DFT results

1. hcp Ta in P6_3/mmc, #194: DFT-LDA calculated band gap 0.00 eV [observed: Ta (phase not stated): band gap = 0 eV (a metal, no gap)]